When an O atom (bonded to 1 In, 1 Ga and 1 Zn; 2.50 Å from the defect) at an O vacancy (charge 0; the missing O was bonded to 2 In and 1 Ga; nearest metals Ga at 1.9 Å, In at 1.9 Å, In at 2.4 Å, Zn at 3.3 Å and Zn at 3.4 Å) in low-density amorphous InGaZnO4 (4.75 g/cm³) is calculated with LAK on r2SCAN geometries (remark: such values missed their lab check; a learned potential made the glass; the structure isn't a minimum in HSE06), the electric quadrupole coupling constant C_Q of the O-17 nucleus is 4.56 MHz.